amorphous Hf26.3Si8.8O54.5N10.4
functional: r2SCAN
remark: a learned potential made the glass
total dielectric constant (electronic + ionic): 15.1

amorphous La53Al29Sr18 oxynitride with 16% N
functional: r2SCAN
remark: a learned potential made the glass
total dielectric constant (electronic + ionic): 19.1

amorphous Ta12Al11.6Hf9.7O66.7
functional: r2SCAN
remark: a learned potential made the glass
total dielectric constant (electronic + ionic): 14.3

amorphous In77Si23 oxide
functional: r2SCAN
remark: a learned potential made the glass
total dielectric constant (electronic + ionic): 13.5

amorphous SiBN:H (33 at.% Si, 26 at.% B, 19 at.% N and 22 at.% H, mass density 2.500 g cm⁻³)
functional: r2SCAN
remark: a learned potential made the glass
total dielectric constant (electronic + ionic): 13.3

amorphous Hf18.8Y10.5Lu3.6Al3.3O63.8
functional: r2SCAN
remark: a learned potential made the glass
total dielectric constant (electronic + ionic): 18.2

amorphous Sn25.3Ge8O66.7
functional: r2SCAN
remark: a learned potential made the glass
total dielectric constant (electronic + ionic): 12.9

amorphous Si27.3B7.3O65.5
functional: r2SCAN
remark: a learned potential made the glass
total dielectric constant (electronic + ionic): 3.70

amorphous Si50Al29Hf21 oxide
functional: r2SCAN
remark: a learned potential made the glass
total dielectric constant (electronic + ionic): 6.88

amorphous Si21Ge5Se64Te10
functional: r2SCAN
remark: a learned potential made the glass
total dielectric constant (electronic + ionic): 7.25

amorphous Y52Zr48 oxide
functional: r2SCAN
remark: a learned potential made the glass
total dielectric constant (electronic + ionic): 20.6

amorphous Si31.1Al8.8O29.4N30.6
functional: r2SCAN
remark: a learned potential made the glass
total dielectric constant (electronic + ionic): 7.53

amorphous Si18.8B17.4O63.8
functional: r2SCAN
remark: a learned potential made the glass
total dielectric constant (electronic + ionic): 3.62

amorphous Zr15.4La9.5Al8.7Hf5.9O41.8N18.8
functional: r2SCAN
remark: a learned potential made the glass
total dielectric constant (electronic + ionic): 22.3

amorphous SiBN:H (28 at.% Si, 46 at.% B, 6 at.% N and 20 at.% H, mass density 1.614 g cm⁻³)
functional: r2SCAN
remark: a learned potential made the glass
total dielectric constant (electronic + ionic): 8.75

amorphous Zn32.7Si11.5O55.8
functional: r2SCAN
remark: a learned potential made the glass
total dielectric constant (electronic + ionic): 9.47